When a Zn atom (neighbours O at 1.89, 2.04, 2.04 and 2.14 Å; nearest metal Ga at 2.70 Å) in low-density amorphous InGaZnO₄ (4.75 g/cm³) (defect-free, melt-quenched sample 8) is calculated with r2SCAN ΔSCF (remark: not checked against measurements; a learned potential made the glass), the Zn 2p core-level binding energy shift relative to the Zn average in the defect-free film is 0.56 eV.